First-principles data

PBEsol on rescaled r²SCAN geometries predicts that an isolated 0.43 nm thick (100) slab of NiAl (Pm$\bar{3}$m) (3 atomic planes, both outermost planes Al, [011] transport at 300 K) (remark: not checked against measurements) has a width-normalized ballistic conductance of 8.41 G₀/nm, a Sharvin conductance per unit area of 1.52 ×10¹⁵ S/m², a ballistic conductance per unit area relative to bulk of 1.47 and a relative conductivity σ/σ$_{bulk}$ (constant-τ approximation, same τ for both) of 1.46. RPBE on rescaled PBEsol geometries gives a free-standing 2.4 nm thick (110) film of CoAl (Pm-3m) (12 atomic layers, 300 K, current along [001]) (remark: not checked against measurements) a width-normalized ballistic conductance of 16.3 G₀/nm, a Sharvin conductance per unit area of 0.517 ×10¹⁵ S/m², a ballistic conductance per unit area relative to bulk of 1.11 and a relative conductivity σ/σ$_{bulk}$ (constant-τ approximation, same τ for both) of 0.858. PBEsol + non-self-consistent spin-orbit coupling on rescaled r²SCAN geometries gives a free-standing 0.19 nm thick (0001) film of Pd2Si (P-62m) (1 atomic layer, both faces Pd/Si-terminated and cut 1.75 Å above the next Pd/Si layer, 300 K, current along [1-100]) (remark: not checked against measurements) a width-normalized ballistic conductance of 2.85 G₀/nm, a Sharvin conductance per unit area of 1.14 ×10¹⁵ S/m², a ballistic conductance per unit area relative to bulk of 3.33 and a relative conductivity σ/σ$_{bulk}$ (constant-τ approximation, same τ for both) of 3.81. PBEsol + non-self-consistent spin-orbit coupling on rescaled r²SCAN geometries predicts that a free-standing 0.45 nm thick (110) film of WSi2 (I4/mmm) (2 atomic layers, 300 K, current along [1-1-1]) (remark: not checked against measurements) has a width-normalized ballistic conductance of 4.52 G₀/nm, a Sharvin conductance per unit area of 0.771 ×10¹⁵ S/m², a ballistic conductance per unit area relative to bulk of 4.71 and a relative conductivity σ/σ$_{bulk}$ (constant-τ approximation, same τ for both) of 2.57. RPBE on rescaled r²SCAN geometries predicts that a free-standing 0.76 nm thick (100) film of Rh (Fm-3m) (4 atomic layers, 300 K, current along [001]) (remark: not checked against measurements; functionals differ widely on its moments) has a width-normalized ballistic conductance of 20.7 G₀/nm, a Sharvin conductance per unit area of 2.08 ×10¹⁵ S/m², a ballistic conductance per unit area relative to bulk of 0.893, a relative conductivity σ/σ$_{bulk}$ (constant-τ approximation, same τ for both) of 0.619 and a G↑/(G↑ + G↓) in the ballistic limit (↑ = majority spin) of 42 %. PBEsol + non-self-consistent spin-orbit coupling on rescaled r²SCAN geometries gives an isolated 3.02 nm thick (0001) slab of Os (P6$_{3}$/mmc) ([11$\bar{2}$0] transport, 14 ML slab, 300 K) (remark: not checked against measurements) a width-normalised ballistic conductance for a chemical potential shift of -0.2 eV of 45.8 G₀/nm, a width-normalised ballistic conductance for a chemical potential shift of -0.1 eV of 45.8 G₀/nm, a width-normalised ballistic conductance for a chemical potential shift of +0.1 eV of 47.1 G₀/nm and a width-normalised ballistic conductance for a chemical potential shift of +0.2 eV of 47.9 G₀/nm. PBEsol on rescaled r²SCAN geometries predicts that an isolated 0.68 nm thick (110) slab of Ir (Fm$\bar{3}$m) (thickness: 5 atomic layers, top-side adsorbate: ordered F at 9.5 atoms/nm², temperature: 300 K, transport direction: [1$\bar{1}$0]) (remark: not checked against measurements; functionals differ widely on its moments) has a width-normalised ballistic conductance for a chemical potential shift of -0.2 eV of 10.6 G₀/nm, a width-normalised ballistic conductance for a chemical potential shift of -0.1 eV of 11.9 G₀/nm, a width-normalised ballistic conductance for a chemical potential shift of +0.1 eV of 13.1 G₀/nm and a width-normalised ballistic conductance for a chemical potential shift of +0.2 eV of 11.4 G₀/nm. PBEsol on rescaled r²SCAN geometries predicts that an isolated 0.99 nm thick (110) slab of CuAl$_{2}$ (I4/mcm) (9 atomic layers, symmetric Al termination, as-cut d$_{12}$ = 1.35 Å to the subsurface Al layer, T = 300 K, I ∥ [1$\bar{1}$$\bar{1}$]) (remark: not checked against measurements) has a width-normalised ballistic conductance for a chemical potential shift of -0.2 eV of 12.9 G₀/nm, a width-normalised ballistic conductance for a chemical potential shift of -0.1 eV of 12.1 G₀/nm, a width-normalised ballistic conductance for a chemical potential shift of +0.1 eV of 12.7 G₀/nm and a width-normalised ballistic conductance for a chemical potential shift of +0.2 eV of 11.0 G₀/nm. PBEsol + non-self-consistent spin-orbit coupling on rescaled r²SCAN geometries gives a free-standing 1.17 nm thick (110) film of Ta (Im-3m) (5 atomic layers, 300 K, current along [001]) (remark: not checked against measurements) a width-normalized ballistic conductance of 25.2 G₀/nm, a Sharvin conductance per unit area of 1.69 ×10¹⁵ S/m², a ballistic conductance per unit area relative to bulk of 0.905 and a relative conductivity σ/σ$_{bulk}$ (constant-τ approximation, same τ for both) of 0.784. PBEsol on rescaled r²SCAN geometries gives an isolated 2.95 nm thick (110) slab of RuAl (Pm$\bar{3}$m) ([001] transport, 14 ML slab, 300 K) (remark: not checked against measurements; functionals differ widely on its moments) a width-normalized ballistic conductance of 45.6 G₀/nm, a Sharvin conductance per unit area of 1.20 ×10¹⁵ S/m², a ballistic conductance per unit area relative to bulk of 0.937 and a relative conductivity σ/σ$_{bulk}$ (constant-τ approximation, same τ for both) of 0.795. r2SCAN gives an isolated 0.71 nm thick (100) slab of CoSi$_{2}$ (Fm$\bar{3}$m) (5 atomic layers thick, Si-terminated top and bottom, top side covered with 7.1 ordered Cl adatoms per nm², current in the [011] direction at 300 K) (remark: not checked against measurements) a width-normalized ballistic conductance of 6.64 G₀/nm, a Sharvin conductance per unit area of 0.726 ×10¹⁵ S/m², a ballistic conductance per unit area relative to bulk of 0.909, a relative conductivity σ/σ$_{bulk}$ (constant-τ approximation, same τ for both) of 0.745 and a ballistic conductance normalized to the clean-film value in the same crystallographic direction of 0.926. PBEsol on rescaled r²SCAN geometries predicts that an isolated 0.95 nm thick (100) slab of Mo (Im$\bar{3}$m) ([001] transport, 6 ML slab, 300 K) (remark: not checked against measurements) has a width-normalized ballistic conductance of 11.9 G₀/nm, a Sharvin conductance per unit area of 0.984 ×10¹⁵ S/m², a ballistic conductance per unit area relative to bulk of 0.750 and a relative conductivity σ/σ$_{bulk}$ (constant-τ approximation, same τ for both) of 0.409.